When K-substituted m-phase Hf0.5Zr0.5O2 (P21/c) with a K cation fraction of 6.25% and a compensating O-vacancy fraction of 4.69% (fully relaxed Hf15Zr15K2O61 supercell, one special quasi-random structure) is calculated with HSE06 (remark: not checked against measurements), the calculated energy gap (counting any defect levels) is 5.23 eV.
When rock salt Zn0.67Mg0.33O with Ti on 4.17% of the cation sites and compensating vacancies on 4.17% of the cation sites (stress-free, one quasi-random Zn28Mg16Ti2O48 cell) is calculated with LDA (remark: the same calculation in HSE06 missed its lab check), the calculated energy gap (counting any defect levels) is 2.06 eV.
We ran HSE06 on r²SCAN+rVV10 geometries on polar orthorhombic (Pca21) HfO2 with Sc on 6.25% of the cation sites and compensating vacancies on 1.56% of the O sites (clamped to the polar phase's (111) plane at +3% biaxial strain, in its own lowest orientation, one quasi-random Hf30Sc2O63 cell) (remark: not checked against measurements) and found that its calculated energy gap (counting any defect levels) is 5.21 eV.
We ran PBEsol on perovskite KNbO3 ((110) film at -2% biaxial strain, space group Amm2) (remark: not checked against measurements) and found that its calculated energy gap is 1.90 eV.
When wurtzite-type AlN with beryllium substituted on 25% and tin on 25% of the cation sites (fully relaxed Al24Be12Sn12N48 supercell, one special quasi-random structure) is calculated with HSE06 on r²SCAN+rVV10 geometries (remark: this method missed its lab check), the calculated energy gap (counting any defect levels) is 2.87 eV.
When wurtzite ZnO with 8.33% Ca on the cation sublattice ((0001) film, -1% biaxial strain, one Zn44Ca4O48 SQS, lowest-barrier unconstrained switching path found, 48 f.u.) is calculated with HSE06 on r²SCAN+rVV10 geometries, the calculated energy gap (at the transition state) is 2.75 eV.
We ran HSE06 on r²SCAN+rVV10 geometries on layered hexagonal (held flat) AlN with Sr on 4.17% of the cation sites and Ti on 4.17% of the cation sites (stress-free, one quasi-random Al44Sr2Ti2N48 cell) (remark: this method missed its lab check) and found that its calculated energy gap (counting any defect levels) is 2.77 eV.
We ran LDA on perovskite BaZrO3 with 1 Bi and 1 K co-substituted on the Ba site in 8 formula units (lowest in energy of the configurations tested, no applied stress, space group Pm) (remark: not checked against measurements) and found that its calculated energy gap is 3.28 eV.
When ZrO2 in space group Pca2₁ (No. 29) ((101)-oriented film under 0% epitaxial (biaxial) strain, coherent polarization switching through the tetragonal phase) is calculated with HSE06 on r²SCAN+rVV10 geometries, the calculated energy gap (at the transition state) is 5.85 eV.
We ran HSE06 on Hf0.5Zr0.5O2, tetragonal, S.G. P42/nmc, cation sites 12.5% Y and 6.25% Mo (fully relaxed Hf13Zr13Y4Mo2O64 supercell, one special quasi-random structure) (remark: not checked against measurements; the tetragonal cell is distorted, and is tetragonal only on average) and found that its calculated energy gap (counting any defect levels) is 3.83 eV.
We ran HSE06 on r²SCAN+rVV10 geometries on t-phase ZrO2 (P42/nmc) doped with 3.12% Sc (cation-site basis) and 1.56% Cl (anion-site basis) (fully relaxed Zr31ScO63Cl supercell, one special quasi-random structure) (remark: not checked against measurements) and found that its calculated energy gap (counting any defect levels) is 5.53 eV.
When a bilayer of PtSSe (Se-Pt-S from the bottom) on PtSSe (S-Pt-Se from the bottom) in AbC AcB stacking (sites lettered from the bottom, anions in capitals) is calculated with rev-vdW-DF2 (remark: not checked against measurements), the calculated energy gap is 0.93 eV.
We ran r²SCAN on layered hexagonal (held flat) GaN with Mg on 25% of the cation sites and Mo on 8.33% of the cation sites (stress-free, one quasi-random Ga32Mg12Mo4N48 cell) (remark: the same calculation in HSE06 missed its lab check; an electronic state is unsure; a structure has almost no gap, so the k-mesh may be too coarse) and found that its calculated energy gap (counting any defect levels) is 0.10 eV.
When planar-constrained hexagonal h-AlN with 16.7% of the cations replaced by Ca and 16.7% by Hf (in-plane cell vectors of the wurtzite phase's (0001) plane scaled by +1% biaxial strain, one special quasi-random Al32Ca8Hf8N48 cell) is calculated with HSE06 on r²SCAN+rVV10 geometries (remark: this method missed its lab check), the calculated energy gap (counting any defect levels) is 1.88 eV.
When an antiparallel bilayer of GaSe-type AlSe on HfSe2 in AbC AccA stacking (site order bottom to top, uppercase = anion, coherently strained layers) is calculated with optB86b-vdW (remark: not checked against measurements), the calculated energy gap is 0.52 eV.
We ran HSE06 on r²SCAN+rVV10 geometries on wurtzite GaN with 33.3% Gd on the cation sublattice ((0001) film, -3% biaxial strain, one Ga32Gd16N48 SQS, lowest-barrier unconstrained switching path found, 48 f.u.) (remark: 4f levels left out) and found that its calculated energy gap (at the transition state) is 2.88 eV.
When Hf0.5Zr0.5O2:(Sc,H) in the polar Pca2₁ phase, 3.12% cation-site Sc and 1.56% anion-site H (fully relaxed, one Zr16Hf15ScO63H SQS, uniform shift-across (SA) switching path through Pbcm, O passing through the cation planes) is calculated with HSE06 on r²SCAN+rVV10 geometries, the calculated energy gap (at the transition state) is 5.71 eV.
When monoclinic ZrO2, space group P21/c, with Ba on 3.12% and Mo on 3.12% of cation sites (fully relaxed Zr30BaMoO64 supercell, one special quasi-random structure) is calculated with HSE06 (remark: not checked against measurements), the calculated energy gap (counting any defect levels) is 3.12 eV.
When ZrO2 (polar orthorhombic Pca2₁) doped with Zn on 3.12% of the cation sublattice and charge-balanced by vacancies on 1.56% of O sites ((111) film, +2% biaxial strain, Zr31ZnO63 SQS cell, homogeneous polarization switching with polar and spacer layers interchanged) is calculated with HSE06 on r²SCAN+rVV10 geometries, the calculated energy gap (at the transition state) is 5.26 eV.
We ran HSE06 on r²SCAN+rVV10 geometries on wurtzite-type AlN with magnesium substituted on 8.33% and hafnium on 8.33% of the cation sites ((0001) film, -3% biaxial strain, one Al40Mg4Hf4N48 SQS, lowest-barrier unconstrained switching path found, 48 f.u.) and found that its calculated energy gap (at the transition state) is 3.44 eV.
When monoclinic Hf0.5Zr0.5O2, space group P21/c, with Sr on 6.25% and Nb on 12.5% of cation sites (fully relaxed Hf13Zr13Nb4Sr2O64 supercell, one special quasi-random structure) is calculated with r²SCAN (remark: not checked against measurements), the calculated energy gap (counting any defect levels) is 3.40 eV.
When layered hexagonal (held flat) Al0.75Sc0.25N with O on 6.25% of the anion sites and compensating vacancies on 2.08% of the cation sites (clamped to the wurtzite phase's (0001) plane at +2% biaxial strain, one quasi-random Al35Sc12N45O3 cell) is calculated with HSE06 on r²SCAN+rVV10 geometries (remark: this method missed its lab check), the calculated energy gap (counting any defect levels) is 3.14 eV.
When a bilayer of GaSe-type Ga2SSe (Se-Ga-Ga-S from the bottom) on GaS in AbbA CbbC stacking (site order bottom to top, uppercase = anion, coherently strained layers) is calculated with HSE06 on r²SCAN+rVV10 geometries (remark: not checked against measurements), the calculated energy gap is 2.67 eV.
When vacancy-compensated Be-doped HfO2 in the antipolar Pbca structure, 3.12% Be on cation sites, 1.56% V_O on O sites (film constrained in plane to the (111) net of the polar phase, biaxially strained by -2%, own lowest-energy orientation, alloy modeled by one Hf31BeO63 SQS) is calculated with HSE06 on r²SCAN+rVV10 geometries (remark: not checked against measurements), the calculated energy gap (counting any defect levels) is 5.23 eV.